Calculated properties

DFT (r2SCAN) run on lithium gadolinium orthoborate (Li6Gd(BO3)3) in No. 14, for T = 300 K finished: median free path (heat carriers) = 20 nm, median speed (heat carriers) = 3.0 km/s, median lifetime (heat carriers) = 5.9 ps